Relaxed structures from a DFT study of the reaction IrF6* → IrF5* + F* on Si-terminated IrSi(011) (axes b < a < c) precovered with 7.6 Cl per nm²

They can include metastable forms and reference structures, such as a clean host or a free molecule. Learned potentials proposed many of the starting structures, and made any amorphous part.

A slab (Cl12Ir48Si48), relaxed in rev-vdW-DF2 with the first 48 atoms held:
108
Lattice="13.176 0 0 -5.5698 11.9409 0 0 0 25" pbc="T T F"
Si 6.923 2.416 6
Si -0.296 2.818 6
Si 2.237 5.401 6
Si 8.194 5.803 6
Si -2.449 8.386 6
Si 3.507 8.788 6
Si 6.04 11.371 6
Si -1.179 11.774 6
Ir 0.398 0.6 6.788
Ir 4.62 2.107 6.788
Ir 8.888 3.585 6.788
Ir -0.066 5.092 6.788
Ir 4.201 6.571 6.788
Ir 8.423 8.078 6.788
Ir -0.485 9.556 6.788
Ir 3.737 11.063 6.788
Ir 6.696 0.194 7.05
Ir 10.963 1.672 7.05
Ir 2.009 3.179 7.05
Ir 6.277 4.657 7.05
Ir -2.677 6.164 7.05
Ir 1.59 7.643 7.05
Ir 5.812 9.15 7.05
Ir -3.096 10.628 7.05
Si 2.703 0.961 7.837
Si 8.66 1.364 7.837
Si 11.193 3.947 7.837
Si 3.973 4.349 7.837
Si 6.506 6.932 7.837
Si -0.713 7.334 7.837
Si 1.82 9.917 7.837
Si 7.777 10.319 7.837
Si 12.434 0.724 8.916
Si 5.215 1.126 8.916
Si 7.747 3.709 8.916
Si 0.528 4.111 8.916
Si 3.061 6.694 8.916
Si 9.018 7.096 8.916
Si -1.625 9.68 8.916
Si 4.331 10.082 8.916
Ir 10.131 0.415 9.704
Ir 1.222 1.894 9.704
Ir 5.444 3.401 9.704
Ir 9.712 4.879 9.704
Ir 0.758 6.386 9.704
Ir 5.025 7.864 9.704
Ir -3.929 9.371 9.704
Ir 0.339 10.849 9.704
Ir 7.12 5.963 9.9
Ir -1.853 7.474 9.879
Ir 2.421 8.959 9.948
Ir 6.646 10.474 9.9
Ir 7.53 1.502 9.956
Ir -1.364 2.981 9.968
Ir 2.84 4.495 9.984
Ir -2.267 11.936 9.96
Si 4.83 5.662 10.739
Si 7.295 8.259 10.728
Si 3.501 2.28 10.782
Si 9.539 2.65 10.763
Si -1.174 5.265 10.751
Si 0.111 8.63 10.771
Si 2.623 11.246 10.765
Si -4.559 11.609 10.791
Si 0.172 2.129 11.842
Si 6.163 2.547 11.839
Si 1.391 5.499 11.843
Si -0.735 11.102 11.827
Si 8.626 5.119 11.906
Si 3.965 8.122 11.863
Si -3.273 8.498 11.866
Si 5.255 11.505 11.872
Ir 6.306 4.87 12.523
Ir -2.535 6.29 12.476
Ir 1.65 7.792 12.546
Ir 5.96 9.277 12.531
Ir 6.798 0.331 12.619
Ir -3.008 10.776 12.606
Ir 11.059 1.845 12.656
Ir 2.086 3.308 12.686
Ir 7.994 7.341 12.743
Ir 8.408 2.871 12.754
Ir 3.708 5.889 12.844
Ir 3.324 10.342 12.77
Ir 4.182 1.419 12.869
Ir -0.524 4.423 12.895
Ir -0.933 8.874 12.872
Ir 7.57 11.842 12.891
Si 4.458 3.696 13.416
Si 10.316 4.098 13.638
Si 5.728 7.042 13.627
Si 9.044 0.655 13.65
Si 1.957 0.987 13.733
Si -0.483 6.682 13.741
Si 8.088 9.592 13.685
Si 1.082 9.95 13.654
Cl 2.454 6.836 14.7
Cl -2.184 9.824 14.745
Cl 5.616 0.725 14.762
Cl 11.891 0.881 14.77
Cl 0.827 3.671 14.779
Cl 8.874 0.782 15.712
Cl 10.004 4.292 15.672
Cl 5.727 7.008 15.695
Cl 1.286 9.833 15.71
Cl 2.078 0.911 15.803
Cl -0.592 6.721 15.805
Cl 7.99 9.569 15.751
